Crystal & Theory & Remark & Result \\
\hline
a single Cu adatom on Cu(110) & transition-state theory on PBEsol with r2SCAN+rVV10's prefactor & the same calculation in r2SCAN+rVV10 missed its lab check on barriers & jump rate per path along the easiest diffusion direction at 25 °C 7.9e+06 s⁻¹; jump rate per path along the easiest diffusion direction at 100 °C 1e+08 s⁻¹; jump rate per path along the easiest diffusion direction at 250 °C 1.8e+09 s⁻¹; jump rate per path along the easiest diffusion direction at 400 °C 9e+09 s⁻¹ \\
single Co adatom on W(1 ML, pseudomorphic)/Ru(0001) & transition-state theory on r2SCAN+rVV10 & not checked against measurements; functionals disagree on its spin; the added element's arrangement is assumed; only a scale, as the barrier is under 3 kT & jump rate per path along the easiest diffusion direction at 250 °C 2.2e+11 s⁻¹; jump rate per path along the easiest diffusion direction at 400 °C 3.9e+11 s⁻¹ \\